[r2SCAN molecular dynamics] rearranged form of amorphous HfO2 with F, then modified (O replaced by 2 F: 0.8 per nm²), recoil ejection of HfF from the surface, kick along the outward normal to the group HfF as a whole, which has 2 Hf-O and 5 Hf-F bonds to the surface and whose Hf lies 1.77 Å below the highest atom, 1.19 nm² cell at 0 K, one trajectory after a recoil of 16.41 eV, the departing fragment being the kicked atoms with any ligands that hung on them, less any that have broken away (remark: may be off, as the trajectory didn't conserve energy well; a learned potential made the glass): fragment rise at 136.73 fs = 3.51 Å, fragment rise at 163.44 fs = 4.01 Å, fragment rise at 189.04 fs = 4.55 Å, fragment rise at 213.04 fs = 5.05 Å